Formula; Symmetry; Method; Result
KCu2InF8; I422, #97; r2SCAN+U; "average volume of potassium atoms by Bader partitioning 16.8 Å3; average volume of copper atoms by Bader partitioning 10.7 Å3; average volume of indium atoms by Bader partitioning 10.6 Å3; average volume of fluorine atoms by Bader partitioning 13.2 Å3"
SrMg3Pd2; P6/mmm, #191; r²SCAN; "L* value 89; a* coordinate in CIELAB color space -3; CIELAB b* (+ yellow, − blue) 23; metric chroma C*_ab 23"
Tl3Y2BiS6; C2/m, #12; r2SCAN+rVV10 shifted to the HSE06 gap; "computed offset of the absorption onset above the band gap 0.89 eV; photon energy at which the direct absorption coefficient reaches 10 μm⁻¹ 2.81 eV; 589 nm absorption coefficient due to k-conserving transitions 0.00 per μm; ideal solar cell efficiency η (thickness L = 0.5 μm, direct absorption) 7.9 %"
CoCrSe2; Pmm2, #25; r2SCAN+rVV10; "per-atom electron population of the occupied Co(3d) states 7.7; Co 3d-band center vs. E_F (occupied states) -2.46 eV; per-atom electron population of the occupied Cr(3d) states 5.0; Cr 3d-band center vs. E_F (occupied states) -2.42 eV; per-atom electron population of the occupied Se(4p) states 4.5; Se 4p-band center vs. E_F (occupied states) -4.00 eV"